crystal	system	functional	remark	result
vacant O site near the boundary between non-crystalline Al2O3 and non-crystalline InGa3Zn2O8	0.7 Å into the amorphous Al2O3 from interface 1, at a site bonded to 3 Al	HSE06	one site in one model; one charge is only metastable; a lower structure may be missing; this method missed its lab check; includes rebonding	energy of the vertical +1 → +2 charge transition level measured from the valence band edge of amorphous InGa3Zn2O8 1.79 eV; E_rel (q: +1 → +2, after the vertical transition) 2.77 eV; mass-weighted displacement ΔQ between charge states +2 and +1 11.5 amu^½ Å
an O vacancy near the interface of amorphous HfO2 on amorphous InGa3Zn2O8	0.1 Å into the amorphous HfO2 from interface 2, at a site bonded to 2 Hf + 1 In + 1 Zn	HSE06	one site in one model; a metastable level; not converged with the cell's size; this method missed its lab check; includes rebonding	energy of the vertical 0 → +1 charge transition level measured from the valence band edge of amorphous InGa3Zn2O8 1.38 eV; E_rel (q: 0 → +1, after the vertical transition) 1.20 eV; mass-weighted displacement ΔQ between charge states +1 and 0 7.8 amu^½ Å